Simulation summary

| compound | symmetry | system | functional | result |
|---|---|---|---|---|
| tetragonal BaNi2As2 | I4/mmm | geometry optimized at the r²SCAN level | hybrid DFT (HSE06) | ρ₀λ product along a (constant mean free path approximation) 9.41 ×10⁻¹⁶ Ω m²; (ρ₀λ)_c, constant mean free path 33.0 ×10⁻¹⁶ Ω m²; resistivity × mean free path (constant MFP, based on direction-averaged conductivity) 12.4 ×10⁻¹⁶ Ω m² |
| gaseous AlCl2(OtBu) | - | name: (tert-butoxo)dichloroaluminium | ωB97M-V//ωB97X-D3(BJ) | O 2p contribution to the orbital from which the electron is removed in vertical ionisation 54 %; C 2p contribution to the orbital from which the electron is removed in vertical ionisation 31 %; H 1s contribution to the orbital from which the electron is removed in vertical ionisation 5 %; root-mean-square radius of the orbital emptied on vertical ionisation 1.7 Å |